Formula	Symmetry	Case	Functional	Remark	Result
Zr2TiNbN4	Pmmm	-	MACE-MPA-0 (machine-learned potential)	-	softest optical mode frequency at q = 0 (negative if unstable) 52.55 cm-1
WTi2SnS8	C2/m	-	GFN1-xTB (tight binding)	-	electronic density of states near the Fermi level (within about 0.4 eV) 0.589 states/eV per atom; VRH shear modulus G 22.65 GPa; VRH-averaged elastic modulus E 54.91 GPa
PbSi$_2$Ge$_3$	C222$_1$	-	DFT-PBE	-	energy difference ΔE with respect to the C222 ordered configuration -18.14 meV/atom
InGaTe2	P63mc	-	r²SCAN+rVV10	-	calculated band gap E$_g$ 0.3 eV
SnWO$_5$	Pmc2$_1$	-	rev-vdW-DF2	-	calculated E$_g$ (direct) 1.494 eV
W3MoTe8	P-6m2	-2.4% uniaxial strain along [11-20]	DFT-PBEsol	doubtful	conduction-band effective mass 0.44 m0
CaHgOS	P6$_3$mc	-	SevenNet-0 (machine-learned potential)	without LO-TO splitting	top zone-centre optical mode 463 cm-1
YMnTeO6	C2/c	-	DFT-r2SCAN	-	magnetic moment per atom 0.4 μ_B/atom
ZnTeO4	F-43m	-	revPBE	doubtful: it includes the strain energy of another functional's geometry	formation enthalpy -0.8 eV per atom
Cr$_2$PtSe$_2$Te$_4$	P3m1	(0001) in-plane biaxial strain of +3%	rev-vdW-DF2	-	magnetic moment per atom 0.6 μ_B/atom
PtNiAgCu$_5$	Pmm2	+0.75% uniaxial deformation along [001]	EAM (force field)	-	volume 13 Å³ per atom
B82 Ni$_2$In	-	-	revTPSS	doubtful: it includes the strain energy of another functional's geometry	formation enthalpy 0.0 eV per atom